DFT results

r2SCAN+rVV10 gives the (010) surface of osmium tetrabromide in Pbca, no. 61 (terminated by Br over Br and Os) a surface energy γ of 0.2 J m⁻².